{"compound": "Cu2Se3Si", "space_group": "Cmc21", "system": "p-type transport", "method": "HSE06 with spin–orbit coupling", "Seebeck coefficient (1e+18 cm⁻³ doping, 900 K) [μV K⁻¹]": 724, "Seebeck coefficient (1e+19 cm⁻³ doping, 900 K) [μV K⁻¹]": 525, "Seebeck coefficient (1e+20 cm⁻³ doping, 900 K) [μV K⁻¹]": 330, "Seebeck coefficient (1e+21 cm⁻³ doping, 900 K) [μV K⁻¹]": 152}